1. Sr3ScRhO6 [#167]: DFT-r2SCAN volume per atom 14 Å³/atom
2. BaNiTe2 [#63]: DFT-HSE06 theoretical bandgap energy 0.4 eV